DFT results

An O atom (bonded to 1 In and 3 Zn; 3.46 Å from the defect) at an O vacancy (charge +2; the missing O was bonded to 4 Zn; nearest metals Zn at 1.7 Å, Zn at 2.4 Å, Zn at 2.7 Å, Zn at 2.9 Å and In at 3.1 Å) in a-InZnO (In:Zn = 1:5) was studied in r2SCAN (remark: such values missed their lab check; a learned potential made the glass; includes a lasting rearrangement of the glass), where its ¹⁷O quadrupolar coupling constant C_Q equals -2.45 MHz and its EFG asymmetry parameter η equals 0.58. Within r²SCAN on HSE06 geometries, nickel on the yttrium site (Ni_Y) in C-type yttria (charge 0, spin 1/2, on the Y site with 6 O at a mean 2.28 Å, about Ci symmetry, nucleus: Ni with 4 O at 2.00 Å, part of the defect and with the most spin) is found to have a N↑ − N↓ in the atom's Voronoi cell of 1.005 electrons. Within r2SCAN, a Ga atom (with a share of the trapped electrons; neighbours O at 1.90, 1.90 and 1.92 Å; nearest metal Ga at 2.46 Å; 3.9 Å from the defect) at an O vacancy holding one H (charge -1; as H on metal; the missing O was bonded to 2 Ga and 1 Zn; nearest metals Ga at 1.6 Å, Zn at 1.8 Å, Ga at 3.1 Å, Zn at 3.4 Å and Ga at 3.5 Å) in a-GaZnO (Ga:Zn = 2:1) (remark: a learned potential made the glass; metals trap two of the electrons) is found to have an excess s-electron population in the atomic sphere over that of the same atom in the absence of the defect of 0.08. Chromium diffusion via vacancies in ruthenium monosilicide (RuSi) (Pm-3m) (Si-site species + V_Si pair, chemical-potential range cut off by elemental precipitation or spontaneous vacancies, stability against other compounds not imposed) was studied in r2SCAN (remark: this method missed its lab check; diffusion in real samples may be far faster), where its Ea for diffusion, equilibrium cv, Ru-rich equals 4.01 eV and its Ea for diffusion, equilibrium cv, Si-rich equals 4.28 eV. Within HSE06, Tc on Al's site in alpha-Al2O3 (R-3c) (charge +2, spin 1, about C1 symmetry) is found to have a net unpaired spin on all aluminum atoms combined of 0.04 electrons, a net unpaired spin on all oxygen atoms combined of 0.41 electrons and a net unpaired spin on all technetium atoms combined of 1.55 electrons. Si-Si bond cleavage in Si(SiH3)F2-SiH3 (a cluster model of silicon) by HF2⁻ in aqueous solution (associative pathway, 4 additional explicit waters, etchant concentration 1 mol/L) was studied in PBE0-D3(BJ)/SMD//B3LYP-D4 (remark: this method missed its lab check), where its G_rel of the product complex (25 °C, reference: infinitely separated reactants) equals -109.3 kJ mol⁻¹. Within r²SCAN+rVV10, a polar o-phase (Pca21) Hf0.5Zr0.5O2 (011) film with 8 layers of metal ions and vacuum on both sides (Ps along c, interleaved Hf and Zr atomic layers, double-sided NH3 adsorption, 3 per side per 37 Å² cell) (remark: not checked against measurements; includes the effect of the field from its faces' net charge; it may have no barrier to the lower form; only metastable) is found to have an energy relative to the most stable structure found for this film of 11 meV per cation. Within HSE06, the yttrium-titanium pair (Y_Hf–Ti_Hf) in baddeleyite-type hafnia (charge 0, spin 1/2, about C1 symmetry, nucleus: Hf with 7 O at 2.00 to 2.30 Å, 2.17 Å from the atom with the most spin) (remark: a lower, rearranged state exists; the isotropic part lacks core polarization) is found to have a ¹⁷⁷Hf Fermi contact hyperfine interaction of -20.1 MHz and a ¹⁷⁷Hf dipolar HFC A_dip (A∥ = A_iso + 2A_dip) of 0.84 MHz.